Calculated properties

trigonal Al4PSb3 (space group P3m1) was studied in DFT (LDA) (remark: doubtful: the gap is so narrow that the bands may be crossed or inverted), where its theoretical smallest direct gap equals 0.120 eV.
antiperovskite Mg3NAs (space group Pm-3m) was studied in DFT (r2SCAN), where its density equals 3.618 g/cm³, its mean distance to the nearest neighbour equals 2.276 Å, its lattice constant a equals 4.204 Å and its mean distance from the As site to its 12 nearest neighbours equals 2.973 Å.
tetragonal BaPbCl4 (space group P4/mmm) was studied in rSCAN, where its hole mass (harmonic mean over directions) equals 1.469 m_e.
Within DFT (PBEsol), rhombohedral Fe2Ni2Tl (space group R-3m) is found to have an energy of formation of 0.3 eV per atom.
Within hybrid DFT (HSE06), tetragonal BaPtZnGe2 (space group I-4m2) is found to have an energy of formation of -0.6 eV per atom.
Within PBE0-1/3, rhombohedral MgAl2SnO6 (space group R3) (+0.5% (0001) biaxial strain) is found to have a theoretical band gap of 6.7 eV.
Within WC, tetragonal MgAgCu2 (space group P4/mmm) is found to have an energy of formation of 0.0 eV per atom.
Within DFT (PBEsol), YMoN3 (space group Ama2) is found to have a hole mass (harmonic mean over directions) of 0.829 m_e, a shear modulus (Hill average) of 62.15 GPa, a Young's modulus (Hill average) of 161.7 GPa, a Poisson's ratio (Hill average) of 0.301 and a longitudinal speed of sound in a polycrystal of 6.449 km/s.